Computed values

1. amorphous InGaZnO4 (cooled at 270 K/ps), Zn atom (neighbours O at 1.92, 1.94 and 2.03 Å; H at 1.59 Å; nearest metal Zn at 2.82 Å; 1.59 Å from the defect) at interstitial H (charge -1; as H on metal; nearest metals Zn at 1.6 Å, In at 1.8 Å, Zn at 3.0 Å, Ga at 3.2 Å and In at 3.3 Å): HSE06 on r²SCAN geometries (remark: such values missed their lab check; a learned potential made the glass; usually not the lowest form at this charge; includes a lasting rearrangement of the glass) quadrupole coupling C_Q of ⁶⁷Zn 16.1 MHz, field-gradient asymmetry η 0.77